Computed values

non-SCC DFTB (tight binding) run on SiO2 (space group Cc), +0.8% biaxial strain in the (010) plane finished: energy relative to the unstrained cell = 0.432 meV/atom, mean in-plane stress, positive in tension = 0.607 GPa